Task: estimate the PBEsol on rescaled r2SCAN geometries result for an isolated [001] nanowire with a diameter of 1.51 nm, made of TiSi2 (space group Cmcm, #63) (Ti15Si30 per period, 45 atoms in total).
Answer: density of states at the Fermi level 0.495 states/(eV atom)

Task: estimate the RPBE on rescaled r2SCAN geometries result for a free-standing 0.87 nm diameter [010] nanowire of PdSi (space group Pnma) (14 atoms per repeat, as Pd7Si7).
Answer: density of states at the Fermi level 0.509 states/(eV atom)

Q: What does PBEsol + non-self-consistent spin-orbit coupling on rescaled r2SCAN geometries give for an isolated [2-1-10] nanowire with a diameter of 1.25 nm, made of Re (space group P63/mmc, #194) (23 atoms/cell)?
A: The density of states at the Fermi level is 0.921 states/(eV atom).

Task: estimate the DFT (PBEsol) result for boron atoms randomly occupying silicon lattice sites in CoSi (space group P213, #198) (24% of Si sites or 12.0 defects per 100 total sites, initial magnetic moments parallel).
Answer: density of states at the Fermi level 0.66 states/(eV atom)

Task: estimate the RPBE on rescaled r2SCAN geometries result for an isolated [110] nanowire with a diameter of 0.92 nm, made of Pt2Si (space group I4/mmm, #139) (Pt16Si8 per period, 24 atoms in total).
Answer: density of states at the Fermi level (broadened, with the Fermi level inside its gap) 0.120 states/(eV atom)

Q: What does RPBE on rescaled r2SCAN geometries give for a free-standing 1.19 nm diameter [0001] nanowire of Ni2Al3 (space group P-3m1) (40 atoms per repeat, as Al24Ni16)?
A: The density of states at the Fermi level is 0.521 states/(eV atom).

Q: What does r2SCAN on PBEsol geometries give for tungsten atoms randomly occupying rhodium lattice sites in Rh (space group Fm-3m, #225) (N_defects/N_sites = 12.0/100)?
A: The density of states at the Fermi level is 1.0 states/(eV atom).

Task: estimate the r2SCAN meta-GGA result for a free-standing 0.63 nm thick (01-12) film of Pt2Al3 (space group P-3m1) (9 atomic layers).
Answer: density of states at the Fermi level 0.344 states/(eV atom)

Task: estimate the PBEsol on rescaled r2SCAN geometries result for a free-standing 2.25 nm thick (100) film of HfN (space group Fm-3m) (10 atomic layers).
Answer: density of states at the Fermi level 0.297 states/(eV atom)

Q: What does LDA on PBEsol geometries give for Co35Al65 with an amorphous structure (melt-quenched, spin-polarised run started ferromagnetic) (remark: a learned potential made the glass)?
A: The density of states at the Fermi level is 0.50 states/(eV atom).

Task: estimate the PBEsol + non-self-consistent spin-orbit coupling on rescaled r2SCAN geometries result for an isolated [10-10] nanowire with a diameter of 0.97 nm, made of NbSi2 (space group P6222, #180) (Nb14Si28 per period, 42 atoms in total).
Answer: density of states at the Fermi level 0.401 states/(eV atom)

Q: What does PBEsol on rescaled r2SCAN geometries give for a free-standing (111) slab, 2.97 nm thick, of OsSi (space group Pm-3m, #221) (35 atomic planes, top and bottom surfaces terminated by silicon)?
A: The density of states at the Fermi level is 0.188 states/(eV atom).

Q: What does DFT (PBEsol) give for randomly placed Cl atoms on Rh sites in RhAl (space group Pm-3m) (11.8 per 100 lattice sites, or 24% of the Rh sites) (remark: the lattice partly rebuilt itself on relaxing; a cell changed shape, which a film might not allow; not fully relaxed)?
A: The density of states at the Fermi level is 0.26 states/(eV atom).

Q: What does PBEsol + non-self-consistent spin-orbit coupling on rescaled r2SCAN geometries give for a free-standing (112) slab, 1.09 nm thick, of NbP (space group I41md, #109) (10 atomic planes, different top and bottom terminations (top: Nb), ordered array of 3.4 H adatoms per nm² on the upper surface) (remark: functionals differ widely on its moments)?
A: The density of states at the Fermi level (per atom of the conductor) is 0.468 states/(eV atom).

Q: What does LDA on PBEsol geometries give for fluorine atoms randomly occupying silicon lattice sites in NiSi (space group Pnma, #62) (12.0 defects per 100 lattice sites, i.e. 24% of the Si sublattice) (remark: the lattice partly rebuilt itself on relaxing; a cell changed shape, which a film might not allow; not fully relaxed)?
A: The density of states at the Fermi level is 0.40 states/(eV atom).

Q: What does RPBE on rescaled r2SCAN geometries give for a free-standing (11-20) slab, 2.94 nm thick, of TaN (space group P-6m2, #187) (number of atomic layers N = 20)?
A: The density of states at the Fermi level is 0.126 states/(eV atom).

Q: What does r2SCAN on PBEsol geometries give for argon atoms randomly occupying tantalum lattice sites in Ta (space group Im-3m, #229) (N_defects/N_sites = 3.0/100) (remark: many defects may have changed form on relaxing)?
A: The density of states at the Fermi level is 1.1 states/(eV atom).

Q: What does r2SCAN on PBEsol geometries give for randomly placed Ni vacancies in Ni3Al (space group Pm-3m) (12.0 per 100 lattice sites, or 16% of the Ni sites, begun with parallel moments) (remark: any ferromagnetism of this host is weak, and may not be real; a cell changed shape, which a film might not allow; this functional tends to overestimate metals' moments)?
A: The density of states at the Fermi level is 0.67 states/(eV atom).

Task: estimate the r2SCAN on PBEsol geometries result for ruthenium atoms randomly occupying nickel lattice sites in NiAl (space group Pm-3m, #221) (2.8 defects per 100 lattice sites, i.e. 6% of the Ni sublattice).
Answer: density of states at the Fermi level 0.42 states/(eV atom)

Q: What does LDA on PBEsol geometries give for atomic site-swapping disorder in Ru2Al3 (space group I4/mmm, #139) (S = 0.90, where S = 1 is full order and S = 0 a random alloy, magnetic moments started ferromagnetic) (remark: relaxed without spin)?
A: The density of states at the Fermi level is 0.35 states/(eV atom) and the energy above the perfect crystal is 0.085 eV/atom.

Q: What does RPBE on rescaled r2SCAN geometries give for a free-standing 0.83 nm thick (10-10) film of Al3Ir (space group P63/mmc) (7 atomic layers, both faces Al-terminated)?
A: The density of states at the Fermi level is 0.267 states/(eV atom).

Task: estimate the RPBE on rescaled r2SCAN geometries result for an isolated [110] nanowire with a diameter of 1.33 nm, made of Al3Ti (space group I4/mmm, #139) (D022, Al36Ti12 per repeat unit, i.e. 48 atoms).
Answer: density of states at the Fermi level 0.727 states/(eV atom)

Q: What does r2SCAN meta-GGA give for a free-standing (001) slab, 1.17 nm thick, of TaAs (space group I41md, #109) (8 atomic planes, different top and bottom terminations (top: Ta), ordered array of 8.4 N adatoms per nm² on the upper surface)?
A: The density of states at the Fermi level (per atom of the conductor) is 0.381 states/(eV atom).

Task: estimate the r2SCAN on PBEsol geometries result for randomly placed Cu atoms on W sites in WC (space group P-6m2) (11.8 per 100 lattice sites, or 24% of the W sites).
Answer: density of states at the Fermi level 0.30 states/(eV atom)